DFT results

WC run on Fe5CdO8 (F-43m) finished: calculated energy band gap = 0.00 eV
vdW-DF-C09 run on Ag2CuIn (P4/mmm) finished: calculated energy band gap = 0.00 eV
HSEsol run on Ge2SSe, freestanding sheet, in-plane ε_xx = ε_yy = +1% finished: calculated energy band gap = 1.56 eV
HSE03 run on Pb4SSeTe2 (P2/m), +3.6% shear, axes [100] and [010] finished: calculated energy band gap = 0.76 eV